{"compound": "Mg7Sn", "space_group": "#187", "method": "GGA-PBEsol", "calculated band gap [eV]": 0.00}
{"compound": "ZrTiCu2", "space_group": "#99", "system": "+1% (001) biaxial strain", "method": "GGA-PBEsol", "spin polarisation near the Fermi level [%]": -0.26, "average in-plane stress (σxx + σyy)/2 (tensile > 0) [GPa]": 0.646}